1. tetragonal vanadium oxide (VO) in P4/nmm, tetragonal, (001) slab, 17.9 Å film: HSE (remark: doubtful) WF 2.5 eV
2. theta-CuGa2 in P4/mmm, (001) surface, 17.3 Å film: v2-sregTM WF 4.8 eV
3. Pt5PdGe2Si in Amm2, (010) surface, 22.8 Å film: r²SCAN WF 5.0 eV
4. tetragonal Ba-Sc-Al compound BaSc4Al5(101) in P4/mmm, tetragonal, 13.6 Å film: HSE WF 3.2 eV